According to RPBE on r2SCAN geometries, palladium diffusion via vacancies in AlOs (Pm3̄m, cubic) (Os-site species + V_Os pair, chemical-potential range cut off by elemental precipitation or spontaneous vacancies, stability against other compounds not imposed) (remark: the same calculation in r2SCAN missed its lab check; an upper bound; diffusion in real samples may be far faster) has a diffusion activation energy at the equilibrium vacancy concentration under Os-rich conditions of 3.92 eV and a diffusion activation energy at the equilibrium vacancy concentration under Al-rich conditions of 3.20 eV. At the DFT-r2SCAN level, W migration by the vacancy mechanism in RuAl (Pm-3m) (starting from W on Ru's site and a vacancy of Ru, whose lowest pair has W moved to Al's site, rich limits set by the pure elements or spontaneous vacancies, ignoring other compounds) (remark: this method missed its lab check; an upper bound; diffusion in real samples may be far faster) shows a diffusion activation energy at the equilibrium vacancy concentration under Ru-rich conditions of 3.55 eV and a diffusion activation energy at the equilibrium vacancy concentration under Al-rich conditions of 2.13 eV. According to PBEsol on r2SCAN geometries, osmium diffusion via vacancies in TiRu (Pm3̄m, cubic) (Ru-site species + V_Ru pair, chemical-potential range cut off by elemental precipitation or spontaneous vacancies, stability against other compounds not imposed) (remark: the same calculation in r2SCAN missed its lab check; diffusion in real samples may be far faster) has a diffusion activation energy at the equilibrium vacancy concentration under Ru-rich conditions of 7.73 eV and a diffusion activation energy at the equilibrium vacancy concentration under Ti-rich conditions of 6.22 eV. At the RPBE on r2SCAN geometries level, Ta migration by the vacancy mechanism in Ni2Al3 (P-3m1) (on Ni's site, paired with a vacancy of Ni, rich limits set by the pure elements or spontaneous vacancies, ignoring other compounds) (remark: the same calculation in r2SCAN missed its lab check; may not be converged with the cell's size; an upper bound; diffusion in real samples may be far faster) shows a diffusion activation energy at the equilibrium vacancy concentration under Ni-rich conditions of 2.74 eV and a diffusion activation energy at the equilibrium vacancy concentration under Al-rich conditions of 1.26 eV. According to optB86b-vdW on r2SCAN geometries, rhodium diffusion via vacancies in TaC (Fm3̄m, cubic) (C-site species + V_C pair, chemical-potential range cut off by elemental precipitation or spontaneous vacancies, stability against other compounds not imposed) (remark: the same calculation in r2SCAN missed its lab check; diffusion in real samples may be far faster) has a diffusion activation energy at the equilibrium vacancy concentration under Ta-rich conditions of 2.91 eV and a diffusion activation energy at the equilibrium vacancy concentration under C-rich conditions of 3.50 eV. At the PBEsol on r2SCAN geometries level, tungsten diffusion via vacancies in AlMo₃ (Pm3̄n, cubic) (Mo-site species + V_Mo pair, chemical-potential range cut off by elemental precipitation or spontaneous vacancies, stability against other compounds not imposed) (remark: the same calculation in r2SCAN missed its lab check; diffusion in real samples may be far faster) shows a diffusion activation energy at the equilibrium vacancy concentration under Mo-rich conditions of 6.82 eV and a diffusion activation energy at the equilibrium vacancy concentration under Al-rich conditions of 6.51 eV. At the RPBE on r2SCAN geometries level, germanium diffusion via vacancies in RhSi (Pnma, orthorhombic) (substitutional on the Si site, paired with a Si vacancy, b < a < c setting, chemical potentials limited by the elemental phases or spontaneous vacancy formation, competing compounds neglected) (remark: the same calculation in r2SCAN missed its lab check; diffusion in real samples may be far faster) shows a diffusion activation energy at the equilibrium vacancy concentration under Rh-rich conditions of 2.10 eV and a diffusion activation energy at the equilibrium vacancy concentration under Si-rich conditions of 3.68 eV. At the DFT-r2SCAN level, yttrium diffusion via vacancies in ScAl₃ (Pm3̄m, cubic) (initial Y substitution on the Al sublattice with an Al vacancy, most stable pair places Y on a Sc site, chemical-potential bounds set by the pure elements or zero vacancy formation energy, no other compounds considered) (remark: this method missed its lab check; diffusion in real samples may be far faster) shows a diffusion activation energy at the equilibrium vacancy concentration under Al-rich conditions of 2.50 eV and a diffusion activation energy at the equilibrium vacancy concentration under Sc-rich conditions of 1.84 eV. According to optB86b-vdW on r2SCAN geometries, bismuth diffusion via vacancies in TiC (Fm3̄m, cubic) (C-site species + V_C pair, chemical-potential range cut off by elemental precipitation or spontaneous vacancies, stability against other compounds not imposed) (remark: the same calculation in r2SCAN missed its lab check; diffusion in real samples may be far faster) has a diffusion activation energy at the equilibrium vacancy concentration under Ti-rich conditions of 2.99 eV and a diffusion activation energy at the equilibrium vacancy concentration under C-rich conditions of 3.85 eV. According to PBEsol on r2SCAN geometries, Zn migration by the vacancy mechanism in WC (P-6m2) (on C's site, paired with a vacancy of C, rich limits set by the pure elements or spontaneous vacancies, ignoring other compounds) (remark: the same calculation in r2SCAN missed its lab check; diffusion in real samples may be far faster) has a diffusion activation energy at the equilibrium vacancy concentration under W-rich conditions of 4.51 eV and a diffusion activation energy at the equilibrium vacancy concentration under C-rich conditions of 5.01 eV. At the optB86b-vdW on r2SCAN geometries level, manganese diffusion via vacancies in W (Pm3̄n, cubic) (on the W sublattice, in a pair with one W vacancy) (remark: the same calculation in r2SCAN missed its lab check on differences between solutes) shows an activation energy of diffusion with equilibrium vacancies of 6.29 eV and a Q at fixed vacancy concentration of 2.68 eV. At the optB86b-vdW on r2SCAN geometries level, tantalum diffusion via vacancies in TiB₂ (P6/mmm, hexagonal) (Ti-site species + V_Ti pair, chemical-potential range cut off by elemental precipitation or spontaneous vacancies, stability against other compounds not imposed) (remark: the same calculation in r2SCAN missed its lab check; may not be converged with the cell's size; diffusion in real samples may be far faster) shows a diffusion activation energy at the equilibrium vacancy concentration under Ti-rich conditions of 12.48 eV and a diffusion activation energy at the equilibrium vacancy concentration under B-rich conditions of 9.19 eV.